First-principles data

(2×1)-reconstructed silicon (100) surface with one chlorine atom bonded to each dimer atom, recoil ejection of SiCl from the surface, kick along the outward normal to the group SiCl as a whole, which has 3 Si-Si bonds to the surface and whose Si lies 1.94 Å below the highest atom, 1.18 nm² cell at 0 K, one trajectory after a recoil of 9.525 eV
functional: r²SCAN molecular dynamics
magnetic moment within the SiCl's atomic spheres (at 120.16 fs): 0.16 μB
magnetic moment within the SiCl's atomic spheres (at 153.35 fs): 0.24 μB